Simulation summary

Compound; Symmetry; Case; Functional; Remark; Result
Al-site Mo at the coincidence interface of NiAl(110) on O-terminated α-quartz SiO2(0001); -; one solute atom per 1.74 nm², matched at 15:8 surface cells, rotated by 30°, SiO2 strained by 2.9% and 0.8%; RPBE; "not checked against measurements; an idealized interface, with no sites tried inside the SiO2; the partner has distorted"; segregation energy at the most stable site, relative to a substitutional site in bulk NiAl (negative = favorable segregation) -0.62 eV
tungsten carbide (WC); #187; diffusion of interstitial O, in the fastest direction, nearly isotropic, under 1 bar each of H2O and H2, as if the solution stayed dilute and no compound formed; r2SCAN+rVV10 + harmonic transition-state theory on rescaled r2SCAN geometries and vibrations; "not checked against measurements; a lower path may have been missed"; "log10 P (permeability in atoms/m/s, T = 100 °C) -75.7; log10 P (permeability in atoms/m/s, T = 400 °C) -32.7; log10 P (permeability in atoms/m/s, T = 800 °C) -12.6"
Nb(CH3)3Cl2* dissociation into Nb(CH2)(CH3)2Cl2* and H* on Si-terminated NbSi2(10-12) with 7.8 preadsorbed Cl atoms per nm²; -; 1.53 nm² cell; RPBE//rev-vdW-DF2; "the layer has a lower arrangement that the search missed; the surface itself rearranges; the layer rearranges into a higher form than its reference, and a lower one may exist; it binds differently on the clean surface"; E_TS(covered) − E_TS(clean), both relative to the gas phase 3.61 eV
amorphous indium gallium oxide with an atomic In:Ga ratio of 1:1; -; "O atom (bonded to 3 In and 1 Ga; 2.89 Å from the defect) at interstitial H (charge -1; as a hydroxyl; nearest metals In at 2.4 Å, Ga at 2.4 Å, Ga at 2.5 Å, Ga at 2.8 Å and Ga at 3.1 Å)"; DFT-r2SCAN; "such values missed their lab check; a learned potential made the glass; it may ionize in a larger cell; metals trap two of the electrons, and in HSE06 such forms are almost never as stable as charge +1"; "¹⁷O quadrupole coupling constant (C_Q) 4.16 MHz; asymmetry parameter η of the electric field gradient tensor 0.59"
reaction cyclo[CCCHCHCH]* → CCHCHCHC* on Mo(110) precovered with 10.7 O per nm²; -; 1.12 nm² cell; rev-vdW-DF2; "this method missed its lab check on clean surfaces' barriers; the layer rearranges into a higher form than its reference, and a lower one may exist; the layer has a lower arrangement that the search missed"; reverse activation barrier from the adsorbed product 1.13 eV
OH-terminated α-cristobalite SiO2(101) with 4.9 OH nm⁻² as single silanols; -; "reaction O-GaMe2* + AcOH → O-GaMe(OAc)* + CH4 (co-reactant's ligand exchange; following O-H* + GaMe3 → O-GaMe2* + CH4; the grafted Ga is bonded to one O and one OH of the surface), 1.63 nm² cell"; transition-state theory on RPBE//r2SCAN+rVV10; r2SCAN+rVV10 missed its lab check on barriers; "log10 of the rate constant (s⁻¹) for reaction from the adsorbed state at 300 °C 6.4; log10 of the rate constant (s⁻¹) for reaction from the adsorbed state at 400 °C 7.3"
(11-22) symmetric tilt grain boundary about [1-100] in h.c.p. Ru; -; pulled along its normal at 0 K with the lateral lattice held, 44-site bicrystal 4.7 Å across at its narrowest with boundaries 13 Å apart; DFT-r2SCAN; "not checked against measurements; the boundary gave way in part first, so it may depend much on the loading steps"; (σ_max − σ_max,bulk)/σ_max,bulk, bulk pulled the same way in its primitive cell -22.2 %
gallium(III) arsenide (GaAs); -; Ta(i) defect, charge +2, spin 3/2, about Td symmetry, nucleus: Ga with 4 As at 2.44 to 2.47 Å, 6.22 Å from the atom with the most spin, mean of 12 alike; r2SCAN on HSE06 geometries; -; net unpaired spin inside the atomic Voronoi polyhedron 0.002 electrons
amorphous In-Ga-Zn oxide (In:Ga:Zn = 2:1:3); -; In atom (bonded to 6 O at 2.13 to 2.25 Å), defect-free, quenched sample 3; LAK on r2SCAN geometries; "such values missed their lab check, which had only other elements; a learned potential made the glass"; ¹¹⁵In quadrupole coupling C_Q (eQV_zz/h) 151 MHz
amorphous In-Ga oxide (In:Ga = 2:1); -; O atom (bonded to 2 In and 1 Ga at 1.84 to 2.15 Å), defect-free, quenched sample 3; LAK on r2SCAN geometries; "such values missed their lab check; a learned potential made the glass"; ¹⁷O quadrupole coupling constant (C_Q) 3.41 MHz
titanium diboride (TiB2); #191; Sc(Ti) defect, rich limits set by the pure elements or spontaneous vacancies, ignoring other compounds; DFT-r2SCAN; "not checked against measurements; may not be converged with the cell's size"; "Sc impurity formation energy in the Ti-rich limit, referenced to bulk Sc 0.58 eV; Sc impurity formation energy in the B-rich limit, referenced to bulk Sc -2.79 eV"
adsorbate-free Ir (111) facet; -; "C atom (in C8H20N2Si; bonded to 3 H and C; one of 4 alike) of reacted SiH2(NEt2)2 (split into C8H20N2Si (on Ir) and 2 × H (on Ir)), coverage 0.63 per nm²"; r2SCAN ΔSCF on r2SCAN+rVV10 geometries; "its lab check passed, but had no case like this; other products may be lower; a charge-transfer final state, so the main line may lie higher"; C 1s binding energy (referenced to the Fermi level, calibrated to one measured line) 284.80 eV
an N vacancy near the interface of HfO2 on GaN(0001); -; 1.5 Å into the GaN from interface 1, the Ga face, (0001), of GaN against HfO2, total charge +1, reaction: the N vacancy + H2 → 2 H on its cations; HISS; "one path at one site in one model; the start was held apart, and is no minimum; a doubtful saddle; may include a change elsewhere in the stack; no saddle lies above both ends; the climb out of an intermediate well exceeds this barrier; more than one step, with one saddle converged; not checked against measurements"; forward energy barrier 0.00 eV
InGaZnO4; P2/m; W on In's site next to interstitial O, with its cations ordered, on the In site with 6 O neighbours at a mean 2.19 Å, net spin 0 μB at charge +1 and 1 μB at charge 0, in a metastable form at charge +1; HISS; -; "generalized coordinate change ΔQ, charge states +1/0 2.63 amu^½ Å; ΔR_max between charge states +1 and 0 0.14 Å"
indium(III) phosphide (InP); -; P(In)–Si(In), charge +2, spin 1/2, about Cs symmetry, nucleus: Si with 4 P at 2.28 to 2.30 Å, part of the defect, 2.28 Å from the atom with the most spin; DD-PBE0 on HSE06 geometries; the isotropic part lacks core polarization; "isotropic hyperfine constant a(²⁹Si) -23.5 MHz; anisotropic part b of the silicon-29 hyperfine interaction (where A∥ = a + 2b) -3.56 MHz"
reaction NiCpN* → NiN* + (Cp)* on Al-terminated Ni2Al3(10-11); -; -; r2SCAN+rVV10//rev-vdW-DF2; "the same calculation in rev-vdW-DF2 missed its lab check; the surface itself rearranges; only an estimate, as no saddle converged; further bonds break past the saddle"; activation barrier relative to the adsorbed reactant 1.01 eV
amorphous La2Si2O7; -; one Ar atom, at one cell's lowest site, centred 2.89 Å from the nearest atom of the undisturbed glass, closest contact Ar to O 2.99 Å; r2SCAN+rVV10; "not checked against measurements; a learned potential made the glass"; "insertion energy (from the gas phase, negative when bound) -0.15 eV; vibrational zero-point contribution to the solution energy E_sol 0.02 eV"
vanadium mononitride (VN); #187; Mg in solid solution, rich limits set by the pure elements or spontaneous vacancies, ignoring other compounds; optB86b-vdW on r2SCAN geometries; "the same calculation in r2SCAN missed its lab check; a structure wasn't relaxed in its final electronic state; this route is in doubt"; "equilibrium E_a for V-vacancy-assisted diffusion from the ground-state site, V-rich 6.69 eV; activation energy for V-vacancy-mediated diffusion at equilibrium under N-rich conditions, referenced to the most stable site 3.95 eV"
bare RuAl(110); -; ordered monolayer of the thiol C11H22S (R-SH → RS* + ½ H2, R = undec-10-enyl), 5.32 molecules per nm², 2 per cell; optB88-vdW on rev-vdW-DF2 geometries; "not checked against measurements; r2SCAN+rVV10's magnetism here may be an artefact; noisy by about 0.05 eV"; WF of the uncoated surface 4.91 eV
a single Bi adatom at a close-packed step of fcc Co(100); -; -; transition-state theory on RPBE; the same calculation in r2SCAN+rVV10 missed its lab check on barriers; "hop frequency per pathway for crossing the descending step at 25 °C 0.075 s⁻¹; hop frequency per pathway for crossing the descending step at 100 °C 35 s⁻¹; hop frequency per pathway for crossing the descending step at 250 °C 39000 s⁻¹; hop frequency per pathway for crossing the descending step at 400 °C 1.9e+06 s⁻¹"
amorphous oxide with a metal composition of In:Ga:Zn = 5:1:3; -; "In atom (bonded to 5 O; to 6 O without the defect; 2.52 Å from the defect) at an O vacancy (charge +2; the missing O was bonded to 2 In and 2 Zn; nearest metals In at 2.1 Å, Zn at 2.4 Å, In at 2.5 Å, Zn at 2.7 Å and Zn at 2.9 Å)"; DFT-r2SCAN; "not checked against measurements; a learned potential made the glass; includes a lasting rearrangement of the glass; without the cell's charged background, about 0.2 eV higher per unit of positive charge; with the core hole its sign may differ"; "initial-state contribution to the In 1s binding energy shift from the average over In atoms in the defect-free film -0.09 eV; ΔE_B(In 1s, initial state) with respect to the same site in the defect-free cell 0.32 eV"
BN; -; recoiling N atom, hexagonal BN structure, bonded to 3 B, 192-atom cell at 0 K, at r2SCAN+rVV10's lattice, kicked about 3° off [11-20], 33° from pointing at a bonded neighbour, on a line that passes 0.1 Å from the N atom 2.5 Å ahead; r2SCAN molecular dynamics; "not checked against measurements; from the kinematics of one head-on collision with a free atom"; "minimum xenon ion kinetic energy to reach the recoil threshold for any stable defect 89.3 eV; minimum incident electron energy to transfer the threshold displacement energy (any surviving defect) 170 keV"
amorphous gallium zinc oxide with an atomic Ga:Zn ratio of 5:1; -; "O atom (bonded to 2 Ga and 1 Zn; 2.53 Å from the defect) at interstitial H (charge +1; as a hydroxyl; nearest metals Ga at 2.3 Å, Zn at 2.3 Å, Ga at 2.6 Å, Ga at 2.7 Å and Ga at 2.8 Å)"; DFT-r2SCAN; "not checked against measurements; a learned potential made the glass; includes a lasting rearrangement of the glass; without the cell's charged background, about 0.2 eV higher per unit of positive charge; with the core hole its sign may differ"; "initial-state contribution to the O 1s binding energy shift from the average over O atoms in the defect-free film -0.10 eV; ΔE_B(O 1s, initial state) with respect to the same site in the defect-free cell 0.06 eV"
alpha-Al2O3; R-3c; Pb on Al's site, charge 0, spin 1/2, about C3 symmetry, nucleus: Al with 6 O at 1.82 to 1.99 Å, 2.95 Å from the atom with the most spin, mean of 3 alike; r2SCAN on HSE06 geometries; the isotropic part lacks core polarization; "²⁷Al isotropic hyperfine coupling constant -4.46 MHz; axial part b of the aluminum-27 hyperfine interaction (A∥ = A_iso + 2b) 0.33 MHz"
short-circuited Pt(111)/wurtzite AlN(0001)/Pt(111) capacitor; -; 8 cation planes thick, fcc Pt strained to fit the film, abrupt single-domain model, with 1 N removed and 1 O added for each outermost cation at its top interface, polarized toward the top interface; TASK on r2SCAN+rVV10 geometries; "the same calculation in HSE06 missed its lab check; an electrode reconstructed"; "electron Schottky barrier height with polarization pointing away from the interface 4.28 eV; electron barrier Φ_e at the interface with positive bound polarization charge 1.20 eV; φ_Bp at the interface where P points from the electrode into the film 1.64 eV; Φ_p (P pointing toward the interface) 4.72 eV"
gas-phase dissociation W(CO)5(NMe3) → W(CO)5 + NMe3; -; -; ωB97M-V//ωB97X-D3(BJ); not checked against measurements; BDE(0 K) 1.55 eV
zircon-type ZrSiO4; -; Pd(Zr) defect; DFT-HSE06; this charge state isn't settled; "Pd–O nearest-neighbour bond length for charge +2 1.90 Å; off-centre displacement of the Pd atom at charge +2 0.46 Å; Pd–O nearest-neighbour bond length for charge 0 1.93 Å; off-centre displacement of the Pd atom at charge 0 0.47 Å; Pd–O nearest-neighbour bond length for charge -1 2.01 Å; off-centre displacement of the Pd atom at charge -1 0.39 Å"
Hf_1 on clean AlN(10-10); -; -; transition-state theory on HSE06//r2SCAN+rVV10 with r2SCAN+rVV10's prefactor; "the same calculation in r2SCAN+rVV10 missed its lab check on barriers; the adatom is metastable, as it's lower once it enters or rearranges the surface"; "hopping rate per path in the second easiest direction at 25 °C 8e-41 s⁻¹; hopping rate per path in the second easiest direction at 100 °C 4.2e-30 s⁻¹; hopping rate per path in the second easiest direction at 250 °C 7e-18 s⁻¹; hopping rate per path in the second easiest direction at 400 °C 4.2e-11 s⁻¹"
bare Ni(111); -; ordered monolayer of the sulfonic acid C8H18O3S (R-SO3H → RSO3* + ½ H2, R = octyl), 4.81 molecules per nm², 1 per cell; rev-vdW-DF2; not checked against measurements; "average reaction energy per adsorbate (uncoated surface and gas as reference, negative = favourable) -1.64 eV; SAM formation energy per area vs the unfunctionalized surface and gas-phase precursor (favorable when negative) -7.9 eV/nm²; WF of the uncoated surface 5.36 eV"
amorphous indium zinc oxide with an atomic In:Zn ratio of 1:1; -; "O atom (bonded to 2 In and 1 Zn; to 3 In and 1 Zn without the defect; 3.03 Å from the defect) at an O vacancy with one H 2.2 Å away (charge -1; as H on metal; the missing O was bonded to 2 In and 1 Zn; the metals nearest to the vacant site are In at 1.6 Å, In at 1.8 Å, Zn at 2.3 Å, In at 3.2 Å and In at 3.3 Å)"; DFT-r2SCAN; "such values missed their lab check; a learned potential made the glass; the structure isn't a minimum in HSE06; it may ionize in a larger cell; metals trap two of the electrons, and in HSE06 such forms are almost never as stable as charge +1"; "¹⁷O quadrupole coupling constant (C_Q) 3.26 MHz; asymmetry parameter η of the electric field gradient tensor 0.25"
C-type yttria; -; Hf(Y)–O(i), charge -1, C1 symmetry, atom: the defect's O, with 1 Hf, 3 Y and 6 O as neighbours; DFT-r2SCAN; -; "Einstein wavenumber ν̃_E in the stiffest direction with the remaining atoms held fixed 564 cm^-1; single-atom vibrational frequency along the axis of intermediate stiffness with all other atoms frozen 503 cm^-1; ν̃_E (softest axis, all other atoms fixed) 421 cm^-1"
the reaction Ti(N(CH3)2)3(Cp)* → Ti(N(CH3)2)2(Cp)* + N(CH3)2* on Si-terminated C54-TiSi2(111) precovered with 13.2 H per nm²; -; 1.82 nm² cell; harmonic transition-state theory on RPBE//rev-vdW-DF2; "the surface itself rearranges; the layer rearranges into a lower form than its reference; counts from the reactant's rearranged layer; the top may be too high, as its layer is in a higher form than the reactant's; the search may have missed a lower arrangement of the layer; may include a further rebuilding of the surface; may be too fast, as any rise to the separated fragments isn't counted; the reactant is unbound in this method, so this means little"; "base-10 logarithm of the forward reaction rate constant in s⁻¹ at 200 °C -4.7; base-10 logarithm of the forward reaction rate constant in s⁻¹ at 300 °C -1.9; base-10 logarithm of the forward reaction rate constant in s⁻¹ at 400 °C 0.0"